DFT results

[DFT (r2SCAN)] CaOBr (space group C2/m, no. 12) (remark: doubtful): orientationally averaged effective hole mass (harmonic average) = 2.152 m_0
[vdW-DF-cx] Cu₂La₂O₂SSe (space group P4mm, no. 99): orientationally averaged effective hole mass (harmonic average) = 0.682 m_0
[DFT (r2SCAN)] InGa₃Se₄Te₄ (space group P1, no. 1): orientationally averaged effective hole mass (harmonic average) = 0.392 m_0
[TASK] HfTiSnS6 (space group Cm), sheet, 2 layers: orientationally averaged effective hole mass (harmonic average) = 0.497 m_0
[DFT (PBEsol)] Ag2PdF4 (space group P21/c) (remark: doubtful): orientationally averaged effective hole mass (harmonic average) = 1.753 m_0
[SCAN+rVV10] RaSrCdSb2 (space group Cmc21): orientationally averaged effective hole mass (harmonic average) = 0.205 m_0
[r²SCAN+rVV10] SnGeSe₃ (space group P2₁/c, no. 14), sheet, 2 layers: orientationally averaged effective hole mass (harmonic average) = 0.562 m_0
[mBEEF] Y₂SSe₂ (space group Immm, no. 71): orientationally averaged effective hole mass (harmonic average) = 0.488 m_0
[TPSS] K2SBr6 (space group Fm-3m) (remark: doubtful): orientationally averaged effective hole mass (harmonic average) = 1.122 m_0
[r²SCAN+D3(BJ)] Cs₂MoOCl₅ (space group I4mm, no. 107): orientationally averaged effective hole mass (harmonic average) = 3.243 m_0, largest local magnetic moment (spin contribution) = 0.467 Bohr magnetons
[SG4] gold thallium bromide AuTlBr₄ (space group C2/m, no. 12) (remark: doubtful): orientationally averaged effective hole mass (harmonic average) = 1.217 m_0
[TM] Ag₂CdSiS₃Te (space group Cm, no. 8): orientationally averaged effective hole mass (harmonic average) = 0.847 m_0
[DFT-LDA] Ga₃AlSeTe₅ (space group Cm, no. 8) (remark: doubtful: the gap is so narrow that the bands may be inverted): orientationally averaged effective hole mass (harmonic average) = 0.621 m_0
[DFT (r2SCAN)] Cs₂BrClF₁₂ (space group R3̄, no. 148) (remark: doubtful): orientationally averaged effective hole mass (harmonic average) = 6.010 m_0
[rev-vdW-DF2] SnGeBi₄Te₈ (space group Cm, no. 8), sheet, 1 layer (remark: doubtful: the gap is so narrow that the bands may be inverted): orientationally averaged effective hole mass (harmonic average) = 0.363 m_0
[rev-vdW-DF2] WMoS₂Se₂ (space group Pmc2₁, no. 26), sheet, 2 layers: orientationally averaged effective hole mass (harmonic average) = 1.354 m_0